* ScAg2CoF7 (Imma), Cl substituting for F (next to 1 Sc), 1 in 28: DFT (PBEsol) (remark: not the ground state) M_tot per cell 12 Bohr magnetons, largest atomic spin magnetic moment 2.614 Bohr magnetons
* Cu3AgGe2S6 (P1): PBEsol+D3(BJ) (remark: doubtful: it includes the strain energy of another functional's geometry) E_mix (ref. Cu2GeS3 and Ag2GeS3, both Cc) 7.619 meV per atom
* hexagonal Y-Ag-Al compound YAgAl (P-6m2), neutral antisite yttrium on the silver sublattice, 36-atom simulation cell: DFT (r2SCAN) N(E) within ~0.4 eV of E_F 0.557 states/eV per atom
* Ru3RhPt2 (P3m1), (11-20) surface, 4.1 Å film: DFT (r2SCAN) (remark: doubtful) N(E) within ~0.2 eV of E_F 1.526 states/eV per atom
* NaLiBe2P2 (P-3m1), (11-20) surface, 5.5 Å film: HSEsol (remark: doubtful: it includes the strain energy of another functional's geometry) surface energy γ 1.00 J/m2
* monoclinic CsVP2S7 (C2): SOGGA11 (remark: doubtful) calculated maximum gap around the Fermi energy 0.691 eV
* tetragonal Mg-Sc-Ru compound Mg3Sc2Ru (P4/mmm), cadmium atom occupying a magnesium lattice site (next to 12 Mg), 1-in-27 replacement: DFT (PBEsol) ΔE_sub -0.28 eV
* rhombohedral Pt-Cu-Zn compound Pt2CuZn (R-3m), (11-20) surface, 5.5 Å thick layer: optB88-vdW (remark: doubtful: it includes the strain energy of another functional's geometry) surface energy γ 1.78 J/m2
* tetragonal Sr-Zn-In-Al compound Sr2Zn4InAl3 (P-4m2), neutral antisite aluminum on the zinc sublattice (site 1 of 3), 30-atom simulation cell, with respect to the elemental phases: DFT (PBEsol) defect formation energy -0.10 eV
* L12 YPd3 (Pm-3m), (111) surface, 9.4 Å thick layer: r2SCAN+SOC work function Φ 4.03 eV
* orthorhombic Cr16Si2Al9 (Imm2), middle pair: hybrid DFT (HSE06) (remark: doubtful: it includes the strain energy of another functional's geometry) pairwise interaction energy ΔE_int (positive = repulsive) -0.174 eV
* SrMg2I6, sheet: hybrid DFT (HSE06) conduction band minimum below the vacuum level 2.58 eV